NbWTe4 (Cm)
functional: r2SCAN+rVV10
average QTAIM charge of Nb: 1.13 e
average QTAIM charge of W: 0.57 e
average QTAIM charge of Te: -0.42 e

La3MgO (Cmmm)
functional: r2SCAN+rVV10
average QTAIM charge of La: 0.71 e
average QTAIM charge of Mg: -0.67 e
average QTAIM charge of O: -1.46 e

MgTi2Pt2CuZn2 (P-4m2)
functional: DFT (r2SCAN)
Vzz at the Mg nucleus: 0.09 ×10²¹ V/m²
Mg-site field-gradient asymmetry parameter: 0.00
Mg quadrupolar coupling magnitude: 0.435 MHz
frequency of the uppermost Mg NQR line: 0.130 MHz
Vzz at the Ti nucleus: 0.10 ×10²¹ V/m²
Ti-site field-gradient asymmetry parameter: 0.50

Ba2La2MgTi3O12 (R-3m)
functional: DFT (r2SCAN)
E_form: -3.46 eV/atom

Na2(SH)I (P21/m)
functional: r2SCAN shifted to the HSE06 gap
long-wavelength index of refraction: 1.83
high-frequency dielectric constant: 3.33
refractive index n (λ = 589 nm): 1.87
birefringence in the long-wavelength limit: 0.010
birefringence (λ = 589 nm): 0.005
Abbe no.: 25

Au4Al (P213)
functional: DFT (r2SCAN)
Im ε_inter at ħω = 3 eV: 9.0
Im ε_inter at ħω = 5 eV: 4.3

Ba2LaPdO6 (Fm-3m)
functional: DFT (r2SCAN)
Curie transition temperature: 171 K
mean-field ordering temperature: 214 K
ΘCW: 214 K
bandwidth of spin-wave excitations: 148 meV

Sc4CoCu2 (Cmmm)
functional: DFT (r2SCAN)
ρλ product along the least favorable axis: 27.3 ×10⁻¹⁶ Ω m²

FeSbO4 (iron(III) antimonate) (I-4m2)
functional: hybrid DFT (HSE06)
calculated Eg (direct): 4.04 eV
calculated electronic band gap Eg with SOC included: 4.04 eV

Sr2PtCu (P21/m)
functional: DFT (r2SCAN)
E_form: -0.54 eV/atom

YPd6Ge4 (P-6m2)
functional: DFT (r2SCAN)
σ_abs/V for a small spherical nanoparticle in water at λ = 400–700 nm: 17 μm²/μm³
σ_abs/V for a small spherical nanoparticle in water at λ = 700–1350 nm: 5.9 μm²/μm³

Na3Sc2RhO6 (C2/m)
functional: r2SCAN shifted to the HSE06 gap
n(589 nm, E ⊥ ab): 1.91
refractive index at 589 nm for light polarized along a: 2.09
refractive index n along [010] at λ = 589 nm: 2.09